Computed values

formula, symmetry, method, result
AsCo3O6, R3, r2SCAN+U, computed E_gap 2.7 eV
Nb2O7V, P1, r2SCAN+U+rVV10, average volume per atom 13 Å3/atom